{"formula": "gas-phase reaction InH2(OH) → InH + H2O", "xc": "ωB97M-V//PBE0-D3(BJ)", "remark": "not checked against measurements", "reaction enthalpy at 298 K [kJ/mol]": 43.5, "Gibbs energy of reaction at 298 K and 1 bar [kJ/mol]": 8, "Gibbs energy of reaction at 500 K and 1 bar [kJ/mol]": -16, "Gibbs energy of reaction at 700 K and 1 bar [kJ/mol]": -39}
{"formula": "the gas-phase reaction Al(CH2CHCH2)(N(CH3)2)2 → Al(N(CH3)2) + CH3N(CH3)CH2CHCH2", "xc": "RPBE//PBE0-D3(BJ)", "remark": "not checked against measurements", "reaction enthalpy at 298 K [kJ/mol]": 180.5}
{"formula": "exchange reaction BBr3(g) + Si2H6(g) → BHBr2(g) + SiH3SiH2Br(g)", "xc": "ωB97M-V//ωB97X-D3(BJ)", "remark": "not checked against measurements", "reaction enthalpy at 298 K [kJ/mol]": -23.3, "Gibbs energy of reaction at 100 °C and 1 bar [kJ/mol]": -32.5, "Gibbs energy of reaction at 200 °C and 1 bar [kJ/mol]": -34.7, "Gibbs energy of reaction at 300 °C and 1 bar [kJ/mol]": -36.8, "Gibbs energy of reaction at 400 °C and 1 bar [kJ/mol]": -38.9}
{"formula": "gas-phase reaction MeCpH → cyclo[C(CH2)CHCHCHCH] + H2", "case": "MeCpH: 1-methylcyclopentadiene", "xc": "CCSD(T)//PBE0-D3(BJ)", "remark": "not checked against measurements", "reaction enthalpy at 298 K [kJ/mol]": 117.0}
{"formula": "the gas-phase insertion HfCl4 + SiF2 → Hf(SiClF2)Cl3", "xc": "r²SCAN-D4//ωB97X-D3(BJ)", "remark": "the same calculation in ωB97M-V missed its lab check on transition metals' reaction enthalpies; the bond is only partly broken in the product", "reaction enthalpy at 298 K [kJ/mol]": -39.6}
{"formula": "oxidative addition PtCl2(CO)(g) + HI(g) → PtHCl2I(CO)(g)", "xc": "CCSD(T)//ωB97X-D3(BJ)", "remark": "the same calculation in ωB97M-V missed its lab check on transition metals' reaction enthalpies; a species has a lower, rearranged form", "reaction enthalpy at 298 K [kJ/mol]": -45.4}
{"formula": "gas-phase reaction TeEt2 + NH3 → TeEt(NH2) + C2H6", "xc": "r²SCAN-D4//PBE0-D3(BJ)", "remark": "not checked against measurements", "reaction enthalpy at 298 K [kJ/mol]": 15.7}
{"formula": "the gas-phase reaction cyclo[CH(CH3)CH2CH2CH2CH2] → cyclo[C(CH3)CH2CH2CH2CH] + H2", "xc": "r²SCAN-D4//PBE0-D3(BJ)", "remark": "not checked against measurements", "reaction enthalpy at 298 K [kJ/mol]": 103.6}
{"formula": "gas-phase reaction AlCl2(NHEt) → AlCl2(NH2) + C2H4", "xc": "r²SCAN-D4//PBE0-D3(BJ)", "remark": "not checked against measurements", "reaction enthalpy at 298 K [kJ/mol]": 68.3}
{"formula": "gas-phase reaction Co(Me-amd)3 + H2O → Co(OH)(Me-amd)2 + HMe-amd", "case": "Me-amd: N,N'-dimethylacetamidinato", "xc": "PBE0-D3(BJ)", "remark": "not checked against measurements", "reaction enthalpy at 298 K [kJ/mol]": 59.9, "reaction entropy at 298 K and 1 bar [J/(mol K)]": 55}
{"formula": "gas-phase reaction AlMe2Cl + NH3 → AlMeCl(NH2) + CH4", "xc": "CCSD(T)//PBE0-D3(BJ)", "remark": "not checked against measurements", "reaction enthalpy at 298 K [kJ/mol]": -98.1}
{"formula": "the gas-phase reaction BEt3 + HF → BEt2F + C2H6", "xc": "r²SCAN-D4//PBE0-D3(BJ)", "reaction enthalpy at 298 K [kJ/mol]": -151.9}